According to r2SCAN meta-GGA, the (105) facet of alpha-ThSi2 has a surface energy of 0.94 J/m2.

At the r2SCAN+rVV10 level, the (10-12) facet of Na2 O3 S1 (P-3) shows a surface energy of 0.55 J/m2.

At the r2SCAN+rVV10 level, the (103) facet of Ag1 Cd1 Sc1 (I4mm) shows a surface energy of 1.31 J/m2.

At the r2SCAN+rVV10 level, the (010) facet of Ge3 Pt4 Sb2 Te3 (P-1) shows a surface energy of 0.97 J/m2.

At the r2SCAN meta-GGA level, the (100) facet of Ca3 S4 Sn1 (Pm-3m) shows a surface energy of 0.42 J/m2.

According to r2SCAN meta-GGA, the (20-21) facet of Be2 W1 (P6_3/mmc) has a surface energy of 3.54 J/m2.

According to r2SCAN meta-GGA, the (101) surface of NaTh2Si6N11 (P4bm) has a surface energy of 1.92 J/m2.

At the r2SCAN+rVV10 level, the (001) surface of Nb2Fe2SnTe (P-4m2) (no spin) (remark: may be polar) shows a surface energy of 2.59 J/m2.

At the r2SCAN meta-GGA level, the (021) surface of Cu4Se5S (Pmmn) shows a surface energy of 0.31 J/m2.

According to r2SCAN+rVV10, the (111) facet of Cd3 Ge1 Li2 S1 Se2 Te3 (P1) (remark: may be polar) has a surface energy of 0.43 J/m2.

At the r2SCAN meta-GGA level, the (211) surface of LaAlO3 (Imma) shows a surface energy of 1.64 J/m2.

According to r2SCAN meta-GGA, the (0001) facet of F4 Tb1 Tl1 (P3m1) has a surface energy of 0.21 J/m2.

According to r2SCAN meta-GGA, the (10-1) surface of BaPTe3 (P21/c) has a surface energy of 0.18 J/m2.

According to r2SCAN meta-GGA, the (10-10) facet of Cu1 Pd3 Zn5 (P-31m) has a surface energy of 1.24 J/m2.

According to r2SCAN+rVV10, the (0001) facet of 3R-MoTe2 has a surface energy of 0.19 J/m2.

At the r2SCAN meta-GGA level, the (10-1) facet of C5 Ti6 (C2/m) shows a surface energy of 2.02 J/m2.

At the r2SCAN meta-GGA level, the (010) facet of N1 O5 Ti1 W1 Y1 (Pna2_1) shows a surface energy of 1.15 J/m2.

At the r2SCAN+rVV10 level, the (0001) facet of Mg1 O7 Pd3 (R-3) shows a surface energy of 0.45 J/m2.

According to r2SCAN+rVV10, the (12-1) facet of As1 Cs3 Te3 (P2_1/c) has a surface energy of 0.27 J/m2.

According to r2SCAN meta-GGA, the (10-14) facet of Hg1 O3 Ti1 (R-3) has a surface energy of 0.64 J/m2.

According to r2SCAN meta-GGA, the (114) facet of Ca1 Cu2 Ga8 (I4/mmm) has a surface energy of 0.91 J/m2.

According to r2SCAN meta-GGA, the (101) facet of S3 Sb1 Y1 (Pnma) has a surface energy of 0.38 J/m2.

According to r2SCAN meta-GGA, the (320) facet of Ga1 Ge1 N3 Zn1 (Pna2_1) has a surface energy of 1.78 J/m2.

According to r2SCAN meta-GGA, the (10-1) facet of Ba1 La3 O13 Sb1 Si3 (P2_1) has a surface energy of 0.96 J/m2.

According to r2SCAN meta-GGA, the (001) surface of Li2Cd3GeTe4S2 (P1) has a surface energy of 0.27 J/m2.

According to r2SCAN meta-GGA, the (01-12) surface of BeGeF6 (R-3) has a surface energy of 0.25 J/m2.

At the r2SCAN meta-GGA level, the (110) surface of MnAuSn (F-43m) shows a surface energy of 1.05 J/m2.

At the r2SCAN meta-GGA level, the (105) surface of Cs2Rb4O (I4/mmm) (remark: perhaps lowered by a distortion) shows a surface energy of 0.09 J/m2.

According to r2SCAN meta-GGA, the (101) facet of L10 CoPt has a surface energy of 1.83 J/m2.

According to r2SCAN meta-GGA, the (111) facet of O12 Pb4 Ti1 Zr3 (Cm) has a surface energy of 0.96 J/m2.

At the r2SCAN meta-GGA level, the (211) facet of Cu4 Si1 (P2_13) shows a surface energy of 1.55 J/m2.

According to r2SCAN+rVV10, the (11-20) facet of Ag1 N1 O3 (R3c) has a surface energy of 0.47 J/m2.